Computed values

orthorhombic Ba5Bi2O2 [Ima2]
functional: r2SCAN+rVV10 with the gap of HSE06, with independent particles
thin-film extinction coefficient (k) at λ = 633 nm: 0.59
thin-film refractive index (n) at λ = 633 nm: 3.34

tetragonal HfMgN2 [I41/amd]
functional: r2SCAN with the gap of HSE06, with independent particles
thin-film extinction coefficient (k) at λ = 633 nm: 0.00
thin-film refractive index (n) at λ = 633 nm: 2.76

MgZn3Te4 [I-42m]
functional: r2SCAN with the gap of HSE06, with independent particles
thin-film extinction coefficient (k) at λ = 633 nm: 0.00
thin-film refractive index (n) at λ = 633 nm: 2.80

monoclinic Ge3Mg2O8 [C2/m]
functional: r2SCAN+rVV10 with the gap of HSE06, with independent particles
thin-film extinction coefficient (k) at λ = 633 nm: 0.00
thin-film refractive index (n) at λ = 633 nm: 1.80

monoclinic Hg5O10Re2 [P21/c]
functional: r2SCAN+rVV10 with the gap of HSE06, with independent particles
thin-film extinction coefficient (k) at λ = 633 nm: 0.00
thin-film refractive index (n) at λ = 633 nm: 2.39

trigonal As2O7Tl4 [P-3m1]
functional: r2SCAN+rVV10 with the gap of HSE06, with independent particles
thin-film extinction coefficient (k) at λ = 633 nm: 0.00
thin-film refractive index (n) at λ = 633 nm: 2.24

monoclinic N3ReSr [P21/c]
functional: r2SCAN+rVV10 with the gap of HSE06, with independent particles
thin-film extinction coefficient (k) at λ = 633 nm: 0.00
thin-film refractive index (n) at λ = 633 nm: 2.76

orthorhombic CaO6PbTi2 [Amm2]
functional: r2SCAN with the gap of HSE06, with independent particles
thin-film extinction coefficient (k) at λ = 633 nm: 0.00
thin-film refractive index (n) at λ = 633 nm: 2.27

tetragonal Mg4SSe2Te [P-4m2]
functional: r2SCAN+rVV10 with the gap of HSE06, with independent particles
thin-film extinction coefficient (k) at λ = 633 nm: 0.00
thin-film refractive index (n) at λ = 633 nm: 2.21

beta-lithium metatitanate [C2/c]
functional: r2SCAN with the gap of HSE06, with independent particles
thin-film extinction coefficient (k) at λ = 633 nm: 0.00
thin-film refractive index (n) at λ = 633 nm: 2.10

trigonal AlGeO3 [P-31m]
functional: r2SCAN with the gap of HSE06, with independent particles
thin-film extinction coefficient (k) at λ = 633 nm: 0.00
thin-film refractive index (n) at λ = 633 nm: 1.80

orthorhombic AgO6TaW [Ima2]
functional: r2SCAN+rVV10 with the gap of HSE06, with independent particles
thin-film extinction coefficient (k) at λ = 633 nm: 0.00
thin-film refractive index (n) at λ = 633 nm: 2.14

orthorhombic CdMgSe2 [Pna21]
functional: r2SCAN+rVV10 with the gap of HSE06, with independent particles
thin-film extinction coefficient (k) at λ = 633 nm: 0.00
thin-film refractive index (n) at λ = 633 nm: 2.37

monoclinic MoN3Y [C2/c]
functional: r2SCAN with the gap of HSE06, with independent particles
thin-film extinction coefficient (k) at λ = 633 nm: 0.00
thin-film refractive index (n) at λ = 633 nm: 2.85

beta-magnesium molybdate
functional: r2SCAN with the gap of HSE06, with independent particles
thin-film extinction coefficient (k) at λ = 633 nm: 0.00
thin-film refractive index (n) at λ = 633 nm: 1.97

trigonal MoO6Sc2 [P321]
functional: r2SCAN with the gap of HSE06, with independent particles
thin-film extinction coefficient (k) at λ = 633 nm: 0.00
thin-film refractive index (n) at λ = 633 nm: 2.40